First-principles data

| formula | space group | case | functional | binding energy of the complex (p-type limit, EF = Ev, energy cost of separating the pair) [eV] | binding energy of the complex (EF = Ev + Eg/2, energy cost of separating the pair) [eV] | binding energy of the complex (n-type limit, EF = Ec, energy cost of separating the pair) [eV] | binding energy of the complex (neutral pair from neutral constituents, energy cost of separating the pair) [eV] |
|---|---|---|---|---|---|---|---|
| wurtzite AlN | P63mc | Y on Al's site next to interstitial H | HSE06 | 0.68 | 0.79 | 0.46 | 0.18 |